- PbSi3Ge4 (P3m1, #156): SevenNet-0 (machine-learned potential) (remark: doubtful: it relaxed to a cell whose proportions differ from the given one's by over 8%) B0 54 GPa